wurtzite AlN (space group P63mc), Ge on Al's site next to Si on Al's site, charge -2, atom: N with 1 Si at 1.65 Å and 2 Al at 1.82 to 1.83 Å, 1.7 Å from the defect
functional: DFT-r2SCAN
Bader charge of N (ground state): -2.34 e
change in the Bader charge of N (from the perfect crystal): 0.07 e